With GGA-PBEsol, we obtain for SiAsH in P3m1 a density of 2.96 g/cm³. Calculations on orthorhombic boron monosulfide in Pnnm with r2SCAN+rVV10 yield a volume of 13 Å³/atom. With r2SCAN+rVV10, we obtain for orthorhombic PTeO4F in Ima2 a net moment of 0.0 μB/atom. With r2SCAN, averaged at 300 K, we obtain for monoclinic Cs2AgGeCl5 in Cm a mean hole mass of 0.37 mₑ. With r2SCAN+rVV10, harmonic, we obtain for Cs2Rb3AgSb2 in R-3m (element: Rb) a root-mean-square displacement of Rb along one axis at 298 K by r2SCAN with dispersion forces of 0.221 Å. Calculations on monoclinic ZnI2·H2O in P2_1 with r²SCAN yield a net moment of 0.0 μB/atom. Calculations on tetragonal Li7CaCu in P4mm with r²SCAN yield a volume of 21 Å³/atom. Calculations on tetragonal Ba2NbO2F4 in I4/mmm with r2SCAN+rVV10 (remark: the magnetic order is undecided) yield a net moment of 0.1 μB/atom. With HSE06+D3, we obtain for LiInS2 in P-4m2 an energy of formation of -1.1 eV/atom. Calculations on trigonal Ti3Re2Ni in P-3m1 with r²SCAN (remark: the magnetic order is undecided) yield a net moment of 0.0 μB/atom. Calculations on SrCO3 in P63mc with r2SCAN, for one domain at 0 K yield a size of the longitudinal piezoelectric coefficient d along c of 8.0 pC/N. With r2SCAN+rVV10, we obtain for monoclinic rubidium thiocyanate in Cm a density of 2.59 g/cm³, an energy above competing phases of 48 meV/atom and a cohesive energy of 4.62 eV/atom.